At the GGA-PBEsol level, BeAl2Te3Se (P1) (remark: doubtful) shows a m_h* (harmonic average over directions) of 0.311 m0. At the GGA-PBEsol level, tetragonal CsIF (I4/mmm, No. 139) shows a m_h* (harmonic average over directions) of 1.435 m0, a modulus of rigidity (Hill average) of 6.86 GPa, a Young's modulus (Voigt–Reuss–Hill average) of 18.33 GPa, a c11 of 23.80 GPa and a c12 of 9.83 GPa. At the GGA-PBEsol level, monoclinic BaSr2Ca2O5 (C2/m, No. 12) (remark: doubtful) shows a m_h* (harmonic average over directions) of 1.859 m0. According to r²SCAN, trigonal RbHgInF6 (P312, No. 149) (remark: doubtful) has a m_h* (harmonic average over directions) of 7.647 m0. At the GGA-PBEsol level, cubic LiScAuGa (F-43m, No. 216) shows a m_h* (harmonic average over directions) of 0.381 m0, a modulus of rigidity (Hill average) of 53.48 GPa, a Young's modulus (Voigt–Reuss–Hill average) of 136.1 GPa, a c11 of 134.3 GPa and a c12 of 82.28 GPa. According to TASK, triclinic Cs3KH4O4 (P1, No. 1) (remark: doubtful) has a m_h* (harmonic average over directions) of 2.518 m0. According to rev-vdW-DF2, GeC2O4 (C2/c) has a m_h* (harmonic average over directions) of 1.779 m0. According to r²SCAN, monoclinic MgCdSeS (Cc, No. 9) has a m_h* (harmonic average over directions) of 0.535 m0 and a max. Γ phonon freq. (computed cell) of 344.2 1/cm.